YCuSe2 [P2/m], antisite Cu on the Y sublattice, site 1a at 0 0 0 | r²SCAN with HSE06 band edges (remark: further charges may be stable) | number of singly occupied orbitals in the 0 charge state: 0.00 | number of singly occupied orbitals in the -1 charge state: 1 | number of singly occupied orbitals in the -2 charge state: 0.00
MgGeO3 [Pbca], interstitial Mg | r²SCAN with HSE06 band edges | number of singly occupied orbitals in the +2 charge state: 0.00 | number of singly occupied orbitals in the +1 charge state: 1 | number of singly occupied orbitals in the 0 charge state: 0.00
Sr2MgMoO6 [I4/m], O vacancy, site 8h at 0.22 0.29 0 | r²SCAN with HSE06 band edges (remark: further charges may be stable) | number of singly occupied orbitals in the +2 charge state: 0.00 | number of singly occupied orbitals in the +1 charge state: 1
RbLiHfS3 [Cmcm], S vacancy, site 8f at 0 0.38 0.54 | r²SCAN with HSE06 band edges (remark: further charges may be stable) | number of singly occupied orbitals in the +2 charge state: 0.00 | number of singly occupied orbitals in the +1 charge state: 1